crystal; space group; functional; result
Cu2RuY8; C2/m; DFT-r2SCAN; "Y 4d orbital occupancy per atom 2.1; EF-referenced center of mass of the occupied Y 4d partial DOS -1.31 eV; Ru 4d orbital occupancy per atom 7.5; EF-referenced center of mass of the occupied Ru 4d partial DOS -1.86 eV; Cu 3d orbital occupancy per atom 9.6; EF-referenced center of mass of the occupied Cu 3d partial DOS -3.16 eV"
Al3PdNiCoZr3; P-6; DFT-r2SCAN; "Pd 4d orbital occupancy per atom 9.2; EF-referenced center of mass of the occupied Pd 4d partial DOS -3.90 eV; Al 3p orbital occupancy per atom 2.4; EF-referenced center of mass of the occupied Al 3p partial DOS -2.83 eV"
Ta6Mn2Zn3O20; P1; r2SCAN+U; "Zn 3d orbital occupancy per atom 9.9; VBM-referenced center of mass of the occupied Zn 3d partial DOS -5.48 eV; Mn 3d orbital occupancy per atom 5.1; VBM-referenced center of mass of the occupied Mn 3d partial DOS -2.31 eV; Ta 5d orbital occupancy per atom 2.3; VBM-referenced center of mass of the occupied Ta 5d partial DOS -5.15 eV"
BaAu4In4; P42/nmc; DFT-r2SCAN; "In 5p orbital occupancy per atom 2.3; EF-referenced center of mass of the occupied In 5p partial DOS -3.24 eV"